[RPBE//PBE0-D3(BJ)] the gas-phase reaction CH2CHCHCHCCH → CH2CHCHCCCH + H (remark: not checked against measurements): reaction enthalpy at 298 K = 375.3 kJ/mol
[PBE0-D3(BJ)//ωB97X-D3(BJ)] gas-phase formation of SiHCl2OCH(CH3)2 and H2 from SiH2Cl2 and CH3CH(CH3)OH by protonolysis: reaction enthalpy at 298 K = -104.5 kJ/mol
[r2SCAN-D4//PBE0-D3(BJ)] gas-phase reaction Ta(NtBu)(NMe2)3 → Ta(NtBu)H(NMe2)2 + MeN=CH2 (remark: not checked against measurements): reaction enthalpy at 298 K = 190.1 kJ/mol
[ωB97M-V//ωB97X-D3(BJ)] gas-phase formation of IrCl(CO)4 and H2 from IrH(CO)4 and HCl by protonolysis (remark: this method missed its lab check on transition metals' reaction enthalpies): reaction enthalpy at 298 K = 16.9 kJ/mol, Gibbs energy of reaction at 100 °C and 1 bar = 25.5 kJ/mol, Gibbs energy of reaction at 200 °C and 1 bar = 27.7 kJ/mol, Gibbs energy of reaction at 300 °C and 1 bar = 29.8 kJ/mol, Gibbs energy of reaction at 400 °C and 1 bar = 31.7 kJ/mol
[PBE0-D3(BJ)] gas-phase reaction AsH2(OEt) → AsH3 + MeCHO (remark: not checked against measurements): reaction enthalpy at 298 K = 44.7 kJ/mol, reaction entropy at 298 K and 1 bar = 159 J/(mol K)
[PBE0-D3(BJ)//ωB97X-D3(BJ)] reaction HfF4(g) + SiH2Cl2(g) → Hf(SiHCl2)F3(g) + HF(g) (remark: not checked against measurements): reaction enthalpy at 298 K = 206.6 kJ/mol
[ωB97M-V//PBE0-D3(BJ)] gas-phase reaction MgCp2 + H2O → MgCp(OH) + CpH (remark: not checked against measurements): reaction enthalpy at 298 K = 38.5 kJ/mol, Gibbs energy of reaction at 298 K and 1 bar = 22 kJ/mol, Gibbs energy of reaction at 500 K and 1 bar = 11 kJ/mol, Gibbs energy of reaction at 700 K and 1 bar = 0.0 kJ/mol
[ωB97M-V//ωB97X-D3(BJ)] gas-phase reaction CH3CH2OH + SiF(OSiH3)3 → HF + Si(OSiH3)3(OCH2CH3), second reactant: a molecular model of a fluoride; surface modeled: silica (remark: not checked against measurements): reaction enthalpy at 298 K = 31.3 kJ/mol, Gibbs energy of reaction at 100 °C and 1 bar = 42.1 kJ/mol, Gibbs energy of reaction at 200 °C and 1 bar = 45.7 kJ/mol, Gibbs energy of reaction at 300 °C and 1 bar = 49.3 kJ/mol, Gibbs energy of reaction at 400 °C and 1 bar = 52.8 kJ/mol
[CCSD(T)//ωB97X-D3(BJ)] homogeneous gas reaction Al(CH3)2Cl + SiCl2 → Al(SiCl2CH3)(CH3)Cl (bond insertion): reaction enthalpy at 298 K = -148.8 kJ/mol
[r2SCAN-D4//PBE0-D3(BJ)] gas-phase reaction AlH(N(CH3)2)2 → AlH2(N(CH3)2) + CH3NCH2 (remark: the same calculation in ωB97M-V missed its lab check): reaction enthalpy at 298 K = 173.1 kJ/mol
[ωB97M-V//ωB97X-D3(BJ)] metathesis reaction InF3 + BH3 → InHF2 + BH2F in the gas phase (remark: not checked against measurements): reaction enthalpy at 298 K = -136.0 kJ/mol, Gibbs energy of reaction at 100 °C and 1 bar = -142.5 kJ/mol, Gibbs energy of reaction at 200 °C and 1 bar = -144.4 kJ/mol, Gibbs energy of reaction at 300 °C and 1 bar = -146.2 kJ/mol, Gibbs energy of reaction at 400 °C and 1 bar = -148.1 kJ/mol
[r2SCAN+rVV10//PBE0-D3(BJ)] gas-phase reaction MoCp(CO)2(NO) → MoCp(CO)2 + NO (remark: not checked against measurements; a ground state's spin is unsure): reaction enthalpy at 298 K = 371.4 kJ/mol
[optB88-vdW//PBE0-D3(BJ)] gas-phase reaction CH3NNH → CH3 + NHN: reaction enthalpy at 298 K = 208.3 kJ/mol
[CCSD(T)//PBE0-D3(BJ)] gas-phase reaction AlH2I → AlI + H2 (remark: not checked against measurements): reaction enthalpy at 298 K = 65.8 kJ/mol
[PBE0-D3(BJ)] gas-phase reaction Al(N(CH3)2)2Cp → Al(CH3NCH2)Cp + HN(CH3)2 (remark: not checked against measurements): reaction enthalpy at 298 K = 239.7 kJ/mol, reaction entropy at 298 K and 1 bar = 182 J/(mol K)
[r2SCAN-D4//PBE0-D3(BJ)] the gas-phase reaction CH2C(OH)CHCO → CH2C(O)CHCO + H (remark: not checked against measurements): reaction enthalpy at 298 K = 315.7 kJ/mol
[CCSD(T)//PBE0-D3(BJ)] gas-phase reaction Ti(CH3)Cl3 → Ti(CH3)Cl2 + Cl (remark: not checked against measurements): reaction enthalpy at 298 K = 413.5 kJ/mol
[rev-vdW-DF2//PBE0-D3(BJ)] gas-phase reaction Sc(Me-amd)3 → Sc(Me-amd)2(CH3) + CH3NCNCH3, Me-amd: N,N'-dimethylacetamidinate (remark: not checked against measurements): reaction enthalpy at 298 K = 255.4 kJ/mol
[PW6B95-D3(BJ)//ωB97X-D3(BJ)] gas-phase abstraction Pt(CH3)2(cod) + CH3 → Pt(CH2)(CH3)(cod) + CH4, cod: 1,5-cyclooctadiene (remark: the same calculation in ωB97M-V missed its lab check on transition metals' reaction enthalpies): reaction enthalpy at 298 K = -38.5 kJ/mol
[PBE0-D3(BJ)//ωB97X-D3(BJ)] gas-phase oxidative addition WCp2 + CH3OH → WH(CH3O)Cp2 (remark: the same calculation in ωB97M-V missed its lab check on transition metals' reaction enthalpies; strong spin-orbit coupling is left out): reaction enthalpy at 298 K = -147.7 kJ/mol
[ωB97M-V//PBE0-D3(BJ)] gas-phase reaction cyclo[CH(CH2CH3)CH2CH2CH2CH2CH2] → cyclo[C(CH2CH3)CH2CH2CH2CH2CH] + H2 (remark: not checked against measurements): reaction enthalpy at 298 K = 116.8 kJ/mol
[PBE0-D3(BJ)//ωB97X-D3(BJ)] the gas-phase reaction Si(CH3)3(OCH3) + SiH3OH → Si(CH3)3(OSiH3) + CH3OH, second reactant: a molecular model of a lone silanol, in its smallest model; surface modeled: silica (remark: not checked against measurements): reaction enthalpy at 298 K = -19.1 kJ/mol
[PBE0-D3(BJ)] gas-phase reaction Rh(acac)3 → Rh(acac)2 + acac, acac: acetylacetonate (remark: not checked against measurements): reaction enthalpy at 298 K = 276.3 kJ/mol, reaction entropy at 298 K and 1 bar = 236 J/(mol K)
[optB88-vdW//PBE0-D3(BJ)] the gas-phase reaction SiClI3 → SiClI + I2 (remark: not checked against measurements): reaction enthalpy at 298 K = 244.9 kJ/mol